{"compound": "clean copper (100) surface", "system": "ordered monolayer of the amine C10H6F17N (R-NH2 → RNH2*, R = 1H,1H,2H,2H-perfluorodecyl)", "method": "optB88-vdW on rev-vdW-DF2 geometries", "remark": "not checked against measurements; a small difference, which magnifies errors", "differential reaction energy per molecule from 2.25 to 2.63 molecules/nm² (negative = favorable) [eV]": -2.0, "differential reaction energy per molecule from 2.63 to 3.16 molecules/nm² (negative = favorable) [eV]": -2.0}
{"compound": "hexagonal La2O3, clean (0001) surface", "system": "ordered monolayer of the amine C12H27N (R-NH2 → RNH2*, R = dodecyl)", "method": "optB88-vdW on rev-vdW-DF2 geometries", "remark": "not checked against measurements; a small difference, which magnifies errors", "differential reaction energy per molecule from 2.99 to 3.74 molecules/nm² (negative = favorable) [eV]": -2.3, "differential reaction energy per molecule from 3.74 to 4.99 molecules/nm² (negative = favorable) [eV]": -0.6}
{"compound": "clean nickel (111) surface", "system": "ordered monolayer of the thiol C6HF5S (R-SH → RS* + ½ H2, R = pentafluorophenyl)", "method": "BEEF-vdW on rev-vdW-DF2 geometries", "remark": "not checked against measurements; a small difference, which magnifies errors; at one density or more, a lower structure may have been missed", "differential reaction energy per molecule from 2.75 to 3.21 molecules/nm² (negative = favorable) [eV]": -2.5}
{"compound": "bare tetragonal SrTiO3(001), SrO-ended", "system": "ordered monolayer of the amine C12H27N (R-NH2 → RNH2*, R = dodecyl)", "method": "BEEF-vdW on rev-vdW-DF2 geometries", "remark": "not checked against measurements; a small difference, which magnifies errors", "differential reaction energy per molecule from 3.30 to 4.95 molecules/nm² (negative = favorable) [eV]": -1.3}
{"compound": "bare tetragonal W2N(001), of the β-Mo2N type", "system": "ordered monolayer of the carboxylic acid C19H38O2 (R-COOH → RCOO* + ½ H2, R = octadecyl)", "method": "rev-vdW-DF2", "remark": "not checked against measurements; the uncoated surface has a lower, rebuilt form; a small difference, which magnifies errors", "differential reaction energy per molecule from 3.64 to 5.46 molecules/nm² (negative = favorable) [eV]": -4.3}
{"compound": "bare Ir(111)", "system": "ordered monolayer of the thiol C2H6S (R-SH → RS* + ½ H2, R = ethyl)", "method": "r2SCAN+rVV10 on rev-vdW-DF2 geometries", "remark": "not checked against measurements; a thicker slab probably binds a little more strongly; a small difference, which magnifies errors", "differential reaction energy per molecule from 3.93 to 4.49 molecules/nm² (negative = favorable) [eV]": -1.7, "differential reaction energy per molecule from 4.49 to 5.24 molecules/nm² (negative = favorable) [eV]": -1.3}
{"compound": "bare RuO2(110)", "system": "ordered monolayer of the carboxylic acid C9H18O2 (R-COOH → RCOO* + H*, R = octyl, H* on a surface anion)", "method": "optB88-vdW on rev-vdW-DF2 geometries", "remark": "not checked against measurements; r2SCAN+rVV10's magnetism here may be an artefact; a small difference, which magnifies errors; at one density or more, without spin, though the layer may be magnetic", "differential reaction energy per molecule from 2.55 to 3.40 molecules/nm² (negative = favorable) [eV]": -2.5}
{"compound": "bare Ag(111)", "system": "ordered monolayer of the sulfonic acid C18H38O3S (R-SO3H → RSO3* + ½ H2, R = octadecyl)", "method": "BEEF-vdW on rev-vdW-DF2 geometries", "remark": "not checked against measurements; a small difference, which magnifies errors", "differential reaction energy per molecule from 3.47 to 3.97 molecules/nm² (negative = favorable) [eV]": 0.4, "differential reaction energy per molecule from 3.97 to 4.63 molecules/nm² (negative = favorable) [eV]": -2.0}
{"compound": "clean AlN(10-10) surface", "system": "ordered monolayer of the sulfonic acid C12H26O3S (R-SO3H → RSO3* + H*, R = dodecyl, H* on a surface anion)", "method": "optB88-vdW on rev-vdW-DF2 geometries", "remark": "not checked against measurements; a small difference, which magnifies errors", "differential reaction energy per molecule from 2.59 to 3.24 molecules/nm² (negative = favorable) [eV]": -6.8, "differential reaction energy per molecule from 3.24 to 4.32 molecules/nm² (negative = favorable) [eV]": -4.1}
{"compound": "bare rutile SnO2(110)", "system": "ordered monolayer of the thiol C12H10S (R-SH → RS* + H*, R = biphenyl-4-yl, H* on a surface anion)", "method": "optB88-vdW on rev-vdW-DF2 geometries", "remark": "not checked against measurements; sensitive to the slab's thickness; a small difference, which magnifies errors", "differential reaction energy per molecule from 2.33 to 3.11 molecules/nm² (negative = favorable) [eV]": -1.8, "differential reaction energy per molecule from 3.11 to 4.66 molecules/nm² (negative = favorable) [eV]": -1.3}
{"compound": "clean RuAl(110) surface", "system": "ordered monolayer of the sulfonic acid C12H26O3S (R-SO3H → RSO3* + ½ H2, R = dodecyl)", "method": "r2SCAN+rVV10 on rev-vdW-DF2 geometries", "remark": "not checked against measurements; r2SCAN+rVV10's magnetism here may be an artefact; a small difference, which magnifies errors", "differential reaction energy per molecule from 3.19 to 3.99 molecules/nm² (negative = favorable) [eV]": -2.6}
{"compound": "clean titanium (0001) surface", "system": "ordered monolayer of the thiol C6H6S (R-SH → RS* + ½ H2, R = phenyl)", "method": "rev-vdW-DF2", "remark": "not checked against measurements; r2SCAN+rVV10's magnetism here may be an artefact; a small difference, which magnifies errors; at one density or more, a ring has leant over, and binds through its carbons; at one density or more, without spin, though the layer may be magnetic; at one density or more, a packing with broken molecules is lower, so the layer may not last", "differential reaction energy per molecule from 3.85 to 4.49 molecules/nm² (negative = favorable) [eV]": -1.4}
{"compound": "clean gold (111) surface", "system": "ordered monolayer of the alcohol C8H18O (R-OH → RO* + ½ H2, R = octyl)", "method": "optB88-vdW on rev-vdW-DF2 geometries", "remark": "not checked against measurements; without the herringbone reconstruction; a small difference, which magnifies errors", "differential reaction energy per molecule from 3.92 to 4.58 molecules/nm² (negative = favorable) [eV]": -0.7, "differential reaction energy per molecule from 4.58 to 5.49 molecules/nm² (negative = favorable) [eV]": 0.1}
{"compound": "clean cobalt (0001) surface", "system": "ordered monolayer of the alcohol C12H26O (R-OH → RO* + ½ H2, R = dodecyl)", "method": "r2SCAN+rVV10 on rev-vdW-DF2 geometries", "remark": "not checked against measurements; a small difference, which magnifies errors", "differential reaction energy per molecule from 3.81 to 4.76 molecules/nm² (negative = favorable) [eV]": -2.5, "differential reaction energy per molecule from 4.76 to 5.44 molecules/nm² (negative = favorable) [eV]": -0.3}
{"compound": "clean MgO(100) surface", "system": "ordered monolayer of the sulfonic acid C6H6O3S (R-SO3H → RSO3* + H*, R = phenyl, H* on a surface anion)", "method": "r2SCAN+rVV10 on rev-vdW-DF2 geometries", "remark": "not checked against measurements; a small difference, which magnifies errors", "differential reaction energy per molecule from 3.25 to 3.79 molecules/nm² (negative = favorable) [eV]": -3.0, "differential reaction energy per molecule from 3.79 to 4.55 molecules/nm² (negative = favorable) [eV]": -1.3}
{"compound": "bare NiAl(110)", "system": "ordered monolayer of the thiol C10H5F17S (R-SH → RS* + ½ H2, R = 1H,1H,2H,2H-perfluorodecyl)", "method": "optB88-vdW on rev-vdW-DF2 geometries", "remark": "not checked against measurements; a small difference, which magnifies errors", "differential reaction energy per molecule from 2.47 to 2.89 molecules/nm² (negative = favorable) [eV]": -2.6, "differential reaction energy per molecule from 2.89 to 3.46 molecules/nm² (negative = favorable) [eV]": -2.1}
{"compound": "bare Ta(110)", "system": "ordered monolayer of the phosphonic acid C12H27O3P (R-PO(OH)2 → RPO3H* + ½ H2, R = dodecyl)", "method": "r2SCAN+rVV10 on rev-vdW-DF2 geometries", "remark": "not checked against measurements; a small difference, which magnifies errors", "differential reaction energy per molecule from 3.72 to 4.35 molecules/nm² (negative = favorable) [eV]": -3.3, "differential reaction energy per molecule from 4.35 to 5.21 molecules/nm² (negative = favorable) [eV]": -4.3}
{"compound": "α-quartz SiO2(0001) with 9.7 geminal silanols per nm²", "system": "ordered monolayer of the aminosilane C22H49NSi (O-H* + R-SiMe2(NMe2) → O-SiMe2R* + HNMe2, R = octadecyl)", "method": "optB88-vdW on rev-vdW-DF2 geometries", "remark": "not checked against measurements; a small difference, which magnifies errors", "differential reaction energy per molecule from 2.44 to 3.25 molecules/nm² (negative = favorable) [eV]": -1.6}
{"compound": "4H-SiC(0001), with one OH on each top Si atom", "system": "ordered monolayer of the aminosilane C8H21NSi (O-H* + R-SiMe2(NMe2) → O-SiMe2R* + HNMe2, R = butyl)", "method": "rev-vdW-DF2", "remark": "not checked against measurements; on the hexagonally stacked one of this polytype's two terraces; a small difference, which magnifies errors", "differential reaction energy per molecule from 2.04 to 2.44 molecules/nm² (negative = favorable) [eV]": 0.6}
{"compound": "bare GaN(10-10)", "system": "ordered monolayer of the sulfonic acid C12H26O3S (R-SO3H → RSO3* + H*, R = dodecyl, H* on a surface anion)", "method": "rev-vdW-DF2", "remark": "not checked against measurements; a small difference, which magnifies errors", "differential reaction energy per molecule from 2.43 to 3.04 molecules/nm² (negative = favorable) [eV]": -5.0, "differential reaction energy per molecule from 3.04 to 4.06 molecules/nm² (negative = favorable) [eV]": -3.3}
{"compound": "clean platinum (111) surface", "system": "ordered monolayer of the amine C12H27N (R-NH2 → RNH2*, R = dodecyl)", "method": "r2SCAN+rVV10 on rev-vdW-DF2 geometries", "remark": "not checked against measurements; a small difference, which magnifies errors", "differential reaction energy per molecule from 3.75 to 4.28 molecules/nm² (negative = favorable) [eV]": -1.0, "differential reaction energy per molecule from 4.28 to 5.00 molecules/nm² (negative = favorable) [eV]": -1.5}
{"compound": "clean TiN(100) surface", "system": "ordered monolayer of the carboxylic acid C7HF5O2 (R-COOH → RCOO* + ½ H2, R = pentafluorophenyl)", "method": "r2SCAN+rVV10 on rev-vdW-DF2 geometries", "remark": "not checked against measurements; a small difference, which magnifies errors", "differential reaction energy per molecule from 2.80 to 3.20 molecules/nm² (negative = favorable) [eV]": -3.6, "differential reaction energy per molecule from 3.20 to 3.74 molecules/nm² (negative = favorable) [eV]": -3.4}
{"compound": "bare β-Ga2O3(010)", "system": "ordered monolayer of C6H6O (R-OH → RO* + H*, R = phenyl, H* on a surface anion)", "method": "BEEF-vdW on rev-vdW-DF2 geometries", "remark": "not checked against measurements; the uncoated surface has a lower, rebuilt form; a small difference, which magnifies errors; at one density or more, includes a rearrangement of the surface", "differential reaction energy per molecule from 1.46 to 2.91 molecules/nm² (negative = favorable) [eV]": -1.1}
{"compound": "adsorbate-free rutile-type TiO2(110)", "system": "ordered monolayer of the alcohol C12H26O (R-OH → RO* + H*, R = dodecyl, H* on a surface anion)", "method": "rev-vdW-DF2", "remark": "not checked against measurements; sensitive to the slab's thickness; a small difference, which magnifies errors; at one density or more, not every molecule is bonded to the surface; at one density or more, protons moved, so the layer isn't quite the equation's product", "differential reaction energy per molecule from 3.49 to 5.23 molecules/nm² (negative = favorable) [eV]": -1.3}